Simulation summary

1. FeNbSe4 [P-6m2], +0.75% uniaxial strain along [11-20]: rev-vdW-DF2 electronic density of states near the Fermi level (within about 0.2 eV) 0.729 states/eV per atom, DOS spin polarization near E<sub>F</sub> -15.85 %, maximum atom-resolved spin moment 1.585 μB, energy relative to the unstrained structure 0.383 meV atom⁻¹, uniaxial stress σ (positive in tension) 0.860 GPa
2. TiMoCr2 [Fm-3m]: r2SCAN meta-GGA electronic density of states near the Fermi level (within about 0.2 eV) 1.022 states/eV per atom, mean Fermi speed 4.150 10⁵ m/s
3. Fe<sub>5</sub>Pt<sub>2</sub>Ni<sub>3</sub> [P4/mmm], -0.5% biaxial strain in the (001) plane: DFT (PBEsol) electronic density of states near the Fermi level (within about 0.2 eV) 0.708 states/eV per atom, DOS spin polarization near E<sub>F</sub> -45.77 %, maximum atom-resolved spin moment 2.694 μB, energy relative to the unstrained structure 0.611 meV atom⁻¹, average of the two in-plane principal stresses (tension taken as positive) -1.629 GPa
4. Nb1 S1 Te3 W1, isolated sheet: rev-vdW-DF2 electronic density of states near the Fermi level (within about 0.2 eV) 0.802 states/eV per atom
5. TaWS2Se2, sheet, +1.6% uniaxial strain in its plane, at right angles to a shortest lattice vector, other dimensions held: r2SCAN meta-GGA electronic density of states near the Fermi level (within about 0.2 eV) 0.383 states/eV per atom, energy relative to the unstrained structure 2.918 meV atom⁻¹, in-plane uniaxial stress (+ tensile, − compressive) 1.926 N/m
6. NbMoSe<sub>3</sub>Te [P3m1], +1.6% biaxial strain in the (0001) plane: DFT-LDA electronic density of states near the Fermi level (within about 0.2 eV) 0.613 states/eV per atom, energy relative to the unstrained structure 4.455 meV atom⁻¹, average of the two in-plane principal stresses (tension taken as positive) 2.694 GPa
7. GaAlO<sub>3</sub> [Pm-3m]: r2SCAN+rVV10 electronic density of states near the Fermi level (within about 0.2 eV) 0.353 states/eV per atom
8. NbMoS<sub>3</sub>Se [P3m1]: DFT (PBE) electronic density of states near the Fermi level (within about 0.2 eV) 0.445 states/eV per atom
9. ordered Sn<sub>0.125</sub>Si<sub>0.875</sub> [R3m], on the lattice of GeSi7: DFT (PBEsol) electronic density of states near the Fermi level (within about 0.2 eV) 0.105 states/eV per atom
10. K2PtCl6-type Rb<sub>2</sub>WCl<sub>6</sub>, -3% biaxial strain in the (111) plane: DFT (PBEsol) electronic density of states near the Fermi level (within about 0.2 eV) 1.064 states/eV per atom, energy relative to the unstrained structure 7.020 meV atom⁻¹, average of the two in-plane principal stresses (tension taken as positive) -1.336 GPa
11. Ta<sub>3</sub>W<sub>2</sub>C<sub>5</sub> [I4/mmm], +1.6% biaxial strain in the (001) plane: DFT (PBEsol) electronic density of states near the Fermi level (within about 0.2 eV) 0.396 states/eV per atom
12. RhPt<sub>2</sub>Pd<sub>2</sub>Au<sub>3</sub> [P2/m]: DFT-LDA electronic density of states near the Fermi level (within about 0.2 eV) 1.327 states/eV per atom
13. rock-salt zirconium monoarsenide, +0.5% biaxial strain in the (001) plane: DFT (PBEsol) electronic density of states near the Fermi level (within about 0.2 eV) 0.501 states/eV per atom, mean Fermi speed 7.299 10⁵ m/s, average of the two in-plane principal stresses (tension taken as positive) 1.639 GPa
14. NaCl-type tin arsenide: DFT (PBEsol) electronic density of states near the Fermi level (within about 0.2 eV) 0.319 states/eV per atom, mean Fermi speed 14.83 10⁵ m/s
15. ZrTi<sub>3</sub>Si<sub>3</sub>Ge [Pm]: DFT (PBEsol) electronic density of states near the Fermi level (within about 0.2 eV) 0.298 states/eV per atom
16. HgZn<sub>2</sub>Se<sub>3</sub> [Immm], at 2.5 GPa: DFT (PBE) electronic density of states near the Fermi level (within about 0.2 eV) 0.363 states/eV per atom
17. MgTi<sub>2</sub>P<sub>2</sub>Cl<sub>2</sub> [Cm]: r2SCAN meta-GGA electronic density of states near the Fermi level (within about 0.2 eV) 0.694 states/eV per atom
18. FeNi<sub>2</sub>O<sub>3</sub> [P-3m1], -0.8% biaxial strain in the (10-10) plane: DFT (PBEsol) (remark: not the ground state) electronic density of states near the Fermi level (within about 0.2 eV) 1.007 states/eV per atom, DOS spin polarization near E<sub>F</sub> -37.00 %, maximum atom-resolved spin moment 3.489 μB, energy relative to the unstrained structure 0.686 meV atom⁻¹, average of the two in-plane principal stresses (tension taken as positive) -1.190 GPa
19. HfZrCuAl [F-43m]: DFT (PBE) electronic density of states near the Fermi level (within about 0.2 eV) 1.679 states/eV per atom, mean Fermi speed 2.273 10⁵ m/s
20. CoPt3Al6 [P3m1], +2.4% biaxial strain in the (0001) plane, other dimensions held: LAK electronic density of states near the Fermi level (within about 0.2 eV) 0.338 states/eV per atom
21. BaNi<sub>2</sub>AsP [I4mm]: DFT (PBE) electronic density of states near the Fermi level (within about 0.2 eV) 0.748 states/eV per atom
22. HfTiNbN<sub>3</sub> [Imm2]: DFT (PBEsol) electronic density of states near the Fermi level (within about 0.2 eV) 0.352 states/eV per atom
23. η2-AlCu, started as P-1: DFT (PBEsol) electronic density of states near the Fermi level (within about 0.2 eV) 0.216 states/eV per atom
24. rock-salt silicon carbide [Fm-3m], +3.6% uniaxial strain along [111]: DFT (PBE) electronic density of states near the Fermi level (within about 0.2 eV) 0.165 states/eV per atom, mean Fermi speed 5.876 10⁵ m/s, uniaxial stress σ (positive in tension) 21.96 GPa
25. CsCl-type NiMn: PW91 electronic density of states near the Fermi level (within about 0.2 eV) 0.765 states/eV per atom, mean Fermi speed 3.475 10⁵ m/s, DOS spin polarization near E<sub>F</sub> -64.98 %, maximum atom-resolved spin moment 3.373 μB
26. Fe<sub>3</sub>Co<sub>3</sub>AsP<sub>2</sub> [Pm]: DFT-LDA electronic density of states near the Fermi level (within about 0.2 eV) 0.795 states/eV per atom, DOS spin polarization near E<sub>F</sub> -74.86 %, maximum atom-resolved spin moment 2.007 μB
27. Au (gold), at 4 GPa: DFT (PBEsol) electronic density of states near the Fermi level (within about 0.2 eV) 0.280 states/eV per atom, mean Fermi speed 13.45 10⁵ m/s, intraband plasma frequency ω<sub>p</sub> (isotropic average) 9.032 eV, directionally averaged resistivity–mean free path product 8.244 10⁻¹⁶ Ω m²; vs observed: Au (Fm-3m) at ambient pressure: plasma energy = 8.7 eV
28. Ta<sub>3</sub>AlC [Pm-3m]: DFT-LDA electronic density of states near the Fermi level (within about 0.2 eV) 1.330 states/eV per atom
29. MoPtMn<sub>2</sub> [F-43m]: DFT (PBE) electronic density of states near the Fermi level (within about 0.2 eV) 1.127 states/eV per atom, mean Fermi speed 2.506 10⁵ m/s, DOS spin polarization near E<sub>F</sub> -10.32 %, maximum atom-resolved spin moment 3.152 μB
30. TiMo<sub>3</sub>CN<sub>3</sub> [P3m1]: DFT (PBEsol) electronic density of states near the Fermi level (within about 0.2 eV) 0.306 states/eV per atom
31. PdNiAuAg [Cm]: r2SCAN meta-GGA electronic density of states near the Fermi level (within about 0.2 eV) 0.712 states/eV per atom, mean Fermi speed 3.763 10⁵ m/s, DOS spin polarization near E<sub>F</sub> -57.74 %, maximum atom-resolved spin moment 0.866 μB
32. TiMo<sub>2</sub>Se<sub>6</sub>, two-dimensional (2D) nanosheet: r2SCAN meta-GGA electronic density of states near the Fermi level (within about 0.2 eV) 0.243 states/eV per atom